Bi2NiO6Pt (space group R3, rhombohedral) by r2SCAN+U => average on-site IFC (Bi) 163 N/m, average on-site IFC (Ni) 178 N/m, average on-site IFC (Pt) 648 N/m, average on-site IFC (O) 173 N/m